Compound, Symmetry, System, Method, Remark, Result
layered hexagonal (held flat) AlN with Sr on 4.17% of the cation sites and Si on 4.17% of the cation sites, -, "stress-free, one quasi-random Al44Sr2Si2N48 cell", r2SCAN+rVV10, not checked against measurements, lattice parameter a 3.320 Å; unit-cell dimension along the c axis 4.205 Å
amorphous Ga2O3, -, "O atom (bonded to 4 Ga; 3.75 Å from the defect) at an O vacancy (charge 0; the missing O was bonded to 3 Ga; nearest metals Ga at 1.6 Å, Ga at 1.7 Å, Ga at 1.8 Å, Ga at 3.2 Å and Ga at 3.4 Å)", HSE06 on r2SCAN geometries, such values missed their lab check; a learned potential made the glass, electric quadrupole coupling constant C_Q of the O-17 nucleus 2.50 MHz
a-InGaZnO (In:Ga:Zn = 3:2:1), -, "Zn atom (bonded to 4 O at 1.90 to 2.03 Å), defect-free, melt-quenched sample 8", r2SCAN, such values missed their lab check; a learned potential made the glass, ⁶⁷Zn NMR quadrupolar coupling parameter C_Q -22.1 MHz; quadrupolar asymmetry parameter η_Q 0.31
β-PbF2(111) surface, -, "ligand transfer F* + Si(CH3)4 → CH3* + SiF(CH3)3, which hands CH3 to a top Pb atom (originally bonded to 7 F), periodic surface cell, 1.35 nm² in area", transition-state theory on r2SCAN+rVV10, this method missed its lab check on barriers; a lower path may exist; a surface atom is also pulled from its site, "log10 of the unimolecular rate constant in s⁻¹ at 150 °C, adsorbed state to transition state -9.6; log10 of the unimolecular rate constant in s⁻¹ at 250 °C, adsorbed state to transition state -5.5; log10 of the unimolecular rate constant in s⁻¹ at 350 °C, adsorbed state to transition state -2.7"
bare Ru(0001) surface, -, "C atom (bonded to 2 H and 2 C; one of 2 alike) of intact adsorbed BuNH2, coverage = 0.99/nm2", PBEsol ΔSCF on r2SCAN+rVV10 geometries, not checked against measurements, "core-level C 1s binding-energy shift (relative to C bonded to 2 H and 2 C in gaseous BuNH2, a mean over 2 such atoms, after adding the adsorbate-free surface's work function) -0.66 eV"
molybdenum (Mo), Im-3m, "substitutional-interstitial Si-O pair (Si on the Mo site), 108-site cell, 2.76 Å separation, no common host neighbours, O with 5 Mo neighbours", PBEsol on rescaled r2SCAN geometries, "not checked against measurements; the interaction reaches far, so further shells and periodic images may matter", E_b (positive if bound) 0.206 eV
h-boron nitride, P6_3/mmc, "C-C pair (C_B–C_B), at the measured lattice, charge +1, spin 1/2, about C2v symmetry, nucleus: B with 3 N at 1.42 to 1.52 Å, 2.49 Å from the atom with the most spin", DD-PBE0 on HSE06 geometries, -, isotropic hyperfine parameter a for ¹¹B 1.99 MHz; dipolar hyperfine coupling T of ¹¹B (A∥ = a_iso + 2T) -0.31 MHz; C_Q(¹¹B) 3.48 MHz; N↑ − N↓ in the atom's Voronoi cell 0.002 electrons
"OH/H-terminated Ge(100)-(2×1) (one of each per dimer, all OH on the same side of the dimer row)", -, "Mo atom (bonded to 2 O and 2 Cl, and to O of the surface) of intact adsorbed MoO2Cl2, coverage = 0.78/nm2", HSE06 ΔSCF on r2SCAN+rVV10 geometries, "its lab check passed, but had no case like this; its calibration, in a metal, may not carry over; less sure, as electrons probably drifted into a level that the hole pulls down; functionals disagree widely; less sure for a transition metal in a compound", BE(Mo 3d5/2) relative to E_vac of the surface prior to adsorption (single-line experimental calibration) 236.98 eV
titanium disilicide (TiSi2), Cmcm, "isolated [100] wire in vacuum, 1.36 nm in diameter,, Ti12Si24 per period, 36 atoms in total", r2SCAN, "magnetic here, unlike the bulk, perhaps spuriously; functionals differ widely on its moments; its moments gain little, and may vanish with more k-points", Fermi-level DOS per atom 0.533 states/(eV atom)
a-InGaZnO (In:Ga:Zn = 1:3:2), -, "In atom (bonded to 4 O; 3.70 Å from the defect) at an O vacancy holding one H (charge -1; as H on metal; the missing O was bonded to 2 Ga and 1 Zn; nearest metals Ga at 1.5 Å, Ga at 1.7 Å, Zn at 2.3 Å, Ga at 3.2 Å and Ga at 3.3 Å)", r2SCAN, "not checked against measurements; a learned potential made the glass; metals trap two of the electrons, and in HSE06 such forms are almost never as stable as charge +1; without the cell's charged background, about 0.2 eV higher per unit of positive charge; with the core hole its sign may differ", initial-state indium 1s core-electron binding energy minus its mean value in the film without defects 0.04 eV; initial-state In 1s core-level binding energy shift relative to the same atom in the defect-free structure 0.07 eV
exchange reaction RhCl(CO)2(g) + GeH4(g) → RhH(CO)2(g) + GeH3Cl(g), -, -, PBE0-D3(BJ)//ωB97X-D3(BJ), not checked against measurements, molar reaction enthalpy Δ_rH at T = 298 K 20.0 kJ/mol
zinc-blende aluminium phosphide, F-43m, "Au interstitial defect, μ_i = μ_i(pure element) for every species", rev-vdW-DF2 with HSE06 band edges, a lower state may be missing; not checked against measurements, "energy of defect formation with the Fermi level at the gap centre 2.36 eV; energetically most favorable charge state, Fermi level halfway between VBM and CBM 1 e"
interstitial F in non-crystalline In-Zn oxide of metal ratio In:Zn = 1:5, -, "site where it relaxes to a fluoride ion in the -1 charge state, d(F–Zn) = 2.12, 2.15, 2.19 Å, E_F = E_C, μ_F = ½E(F2)", DD-PBE0, a learned potential made the glass; not checked against measurements; one site in one model, energy required to form the defect in charge state -1 -3.34 eV
clean m-ZrO2 (001) surface, -, "etch step *ZrF + HF(g) → *ZrF-F + H (on 1 O), where F is shared with Zr (HF splitting its H-F bond; once the site has reacted with 1 HF), simulation box with 1.07 nm² in-plane area", r2SCAN+rVV10, "the surface is metastable, as it has a lower form", new Zr-F bond length in the product 2.16 Å
4H-silicon carbide, P6_3mc, "C-H pair (C_i–H_i), total magnetization (μB): 0 for q = +1, 1 for q = 0", DD-r2SCAN, "such barriers missed their lab check, and real ones can be far lower", "classical electron trapping barrier from configuration-coordinate potential energy curves, defect charge +1 before capture 1.47 eV; E_b (Marcus), electron capture, q = +1 1.39 eV; classical hole capture barrier at charge 0 from the configuration coordinate diagram 0.56 eV; activation barrier for capture of a hole at charge 0, Marcus model 0.46 eV"
the reaction CoCp(CO)2* → Co(cyclo[CCHCHCHCH])(CO)2* + H* on Co/Si-terminated CoSi(100) precovered with 15.4 H per nm², -, 1.56 nm² cell, harmonic transition-state theory on optB88-vdW//rev-vdW-DF2, "the same calculation in rev-vdW-DF2 missed its lab check on clean surfaces' barriers; the barrier may be too high, as the path starts above the reactants' lowest state; may be too fast, as any rise to the separated fragments isn't counted", "lg(k_fwd/s⁻¹) at 200 °C 5.8; lg(k_fwd/s⁻¹) at 300 °C 7.0; lg(k_fwd/s⁻¹) at 400 °C 7.8; base-10 logarithm of the reaction probability per incident gas molecule at 300 °C, if not blocked by the layer -0.1"
"hydroxylated wurtzite ZnO(10-10), with 3.0 terminal OH, 3.0 bridging OH and 3.0 H2O per nm²", -, "Cl atom (in BCl2; bonded to B; accepting an H bond from O; one of 2 alike) of the adsorbed product of the step O-H* + BCl3 → O-BCl2* + HCl, coverage 0.75 per nm²", HSE06 ΔSCF on r2SCAN+rVV10 geometries, not checked against measurements; the product may have lower forms, ΔBE(Cl 2p3/2) vs. Cl bonded to B in BCl3(g) -3.14 eV
a free-standing (0001) film of 7 cation layers cut from wurtzite (P63mc) GaN, -, "2×2 cell, with 3 × (OH⁻ added on the positive face and H⁺ added on the negative face), doped with 1 Y for Ga per 35 Å² cell, dopants in the outermost cation layer at the polarization's positive face", r2SCAN+rVV10, not checked against measurements, solution energy (taking up rock-salt YN and giving off wurtzite GaN) -1.553 eV per Y
amorphous In2O3, -, "In atom (bonded to 6 O; 2.74 Å from the defect) at interstitial H (charge +1; as a hydroxyl; nearest metals In at 2.6 Å, In at 2.7 Å, In at 3.1 Å, In at 3.3 Å and In at 3.4 Å)", HSE06 on r2SCAN geometries, "such values missed their lab check, which had only other elements; a learned potential made the glass; includes a lasting rearrangement of the glass", ¹¹⁵In quadrupole coupling C_Q (eQV_zz/h) -279 MHz
Si(001)-(2×1) slab with the remaining surface sites passivated by hydrogen, -, "band of the antisymmetric Ge-H stretch of GeH2 bonded to two Ge (one mode per cell) at the reacting site after the step Ge2H6(g) → Ge2H5* + H* (at the two atoms of one dimer (bare Si and bare Ge)), computational cell 2.4 nm² in area", r2SCAN+rVV10, the product may have lower forms, harmonic normal-mode frequency 2118 cm-1; anharmonic vibrational frequency in the Morse approximation 2039 cm-1; ω_harm (D in place of H) 1510 cm-1
nickel monosilicide (NiSi), Pnma, "H_i-O_Ni defect pair (O off-center), MnP-type, 96 sites, 2.32 Å separation, no host atom shared as a neighbour, H surrounded by 2 Ni and 1 Si, O by 3 Si", r2SCAN, -, change in total relaxation volume on association of the two defects 0.0 Å³; greatest distance moved by a host atom 0.31 Å; QTAIM atomic charge q(H) -0.37 e; shortest hydrogen-nickel distance 1.61 Å; QTAIM atomic charge q(O) -1.72 e; shortest oxygen-silicon distance 1.74 Å
"RhCl(CO) + HBr → RhHBrCl(CO) (gas phase, oxidative addition)", -, -, ωB97X-D3(BJ), -, entropy of reaction at 298 K and 1 bar -131.5 J/(mol K); ΔZPE of reaction 9.8 kJ/mol
amorphous InGaZnO4 with a surface OH density of 6.9 nm⁻², -, "O atom (in C2H7OSn; bonded to H and Sn; accepting an H bond from O, donating an H bond to O) of the adsorbed product of the step O-SnMe3* + H2O → O-SnMe2(OH)* + CH4 (earlier: SnMe4 binds at O-H and loses Me as CH4), coverage = 0.86/nm2", r2SCAN on r2SCAN+rVV10 geometries, "one small patch, and a learned potential made the glass; the surface is metastable, as it has a lower form; the product may have lower forms", "Bader atomic charge q(O) in the electronic ground state -1.33 e; Bader charge on O in the core-hole state, including the charge of the hole -0.82 e; extra electrons in the adsorbate's Bader volumes with the core hole relative to the ground state (overestimate of charge transfer) 0.18"
α-aluminium oxide, R-3c, "C-Si pair (C_Al–Si_Al), charge -1, spin 1/2, about C1 symmetry, nucleus: Al with 6 O at 1.83 to 2.10 Å, 3.13 Å from the atom with the most spin", r2SCAN on HSE06 geometries, the isotropic part lacks core polarization, ²⁷Al isotropic hyperfine coupling constant 14.3 MHz; ²⁷Al anisotropic hyperfine constant b (A∥ = a + 2b) 1.51 MHz
non-crystalline SiO2 of normal mass density from a bond-switching simulation, -, "one NO molecule, deepest energy well in a single cell, centered 3.1 Å from the closest atom of the undisturbed matrix, with a closest O–O contact of 2.92 Å", PBE0-D3(BJ) on r2SCAN+rVV10 geometries, not checked against measurements; the glass is a bond-switching model; the search can miss sites where the gas takes an electron or reacts, E(host + dissolved gas) − E(host) − E(free gas) -0.27 eV
the aqueous cleavage of the W-O bond of WO2(OH)-OWO2OH (a cluster model of WO3) by Cl⁻, -, "3 further explicit waters, etchant at 1 mol/L, a path on which the metal first binds the new group", ωB97M-V/SMD//B3LYP-D4, "this method missed its lab check; includes the metal's uptake of water; the metal may hold too few waters; forms with a further bridge, which can be much lower, were left out", "ΔG(separated reactants → reactant complex) at 25 °C -43.4 kJ/mol; free energy of the W–Cl bond-forming transition state TS1 relative to the isolated reactants at 25 °C -40.3 kJ/mol; ΔG(separated reactants → intermediate) at 25 °C, with the bond still intact and a new ligand other than water on the metal -51.0 kJ/mol; relative free energy of the product complex (PC) at 25 °C, with the sum of the isolated reactants set to zero -9.5 kJ/mol"
solution-phase reaction SiH3(NH2) + H2O → SiH2(OH)(NH2) + H2 (solvent: water), -, "1 molar in pure water, molecules treated as undissociated, explicit solvent omitted", ωB97M-V/SMD//B3LYP-D4, checked against only a few measurements, ΔG at 25 °C -82.0 kJ/mol; electronic energy change of the reaction -68.1 kJ/mol
molybdenum mononitride (MoN), Pnma, "bound F–vacancy pair, with the vacancy on the Mo site,", r2SCAN+rVV10 on rescaled r2SCAN geometries, not checked against measurements, common logarithm of the vacancy content per matrix atom that puts half of the F in F–vacancy complexes at 100 °C -29.3; common logarithm of the vacancy content per matrix atom that puts half of the F in F–vacancy complexes at 400 °C -16.5; common logarithm of the vacancy content per matrix atom that puts half of the F in F–vacancy complexes at 800 °C -10.5
"Si2Cl6* → SiCl2SiCl3* + Cl* elementary reaction on Si-terminated IrSi ((011) facet, axes b < a < c) with an P precoverage of 10.2 per nm²", -, slab area 1.57 × 10⁻¹⁴ cm² per cell, rev-vdW-DF2, "not checked against measurements; the surface itself rearranges; the layer rearranges into a higher form than its reference, and a lower one may exist; an adsorbed state may be short-lived", reaction energy at infinite separation of the adsorbed species 0.23 eV
NO occupying one Se site in an unsupported 1T-phase PtSe2 monolayer, -, -, rev-vdW-DF2, depends on the cell's size; not checked against measurements, "formation energy when neutral (from N2 gas, O2 gas and solid Se) 1.17 eV"
"AlN(0001), with OH on three in four of the top Al atoms and H2O on the rest", -, "recoil ejection of Al(OH) from the surface, kick along the outward normal to the group Al(OH) as a whole, which has 3 Al-N bonds to the surface and whose Al lies 2.28 Å below the highest atom, 1.00 nm² cell at 0 K, one trajectory after a recoil of 12.62 eV", r2SCAN molecular dynamics, "may be off, as the trajectory didn't conserve energy well", maximum restoring force on Al(OH) 6.75 eV/Å; upward displacement of the Al(OH) at maximum restoring force 1.04 Å; Al(OH) exit angle relative to the normal as it clears the surface 1 deg; tangential translational energy of the Al(OH) fragment as it breaks free of the surface 0.00 eV; E_kin (rot. + vib.) of the outgoing Al(OH) as it escapes the surface 0.13 eV; slab kinetic energy at the moment of Al(OH) escape 1.38 eV
wurtzite GaN, P63mc, "B on Ga's site next to Mn on Ga's site, charge -1, spin 5/2, about C1 symmetry, nucleus: Ga with 4 N at 1.90 to 1.96 Å, 3.24 Å from the atom with the most spin", HSE06, the isotropic part lacks core polarization, smallest-magnitude principal value of the ⁶⁹Ga hyperfine tensor 8.21 MHz; intermediate-magnitude principal value of the ⁶⁹Ga hyperfine tensor 8.94 MHz; ⁶⁹Ga principal hyperfine coupling constant (largest in magnitude) 10.3 MHz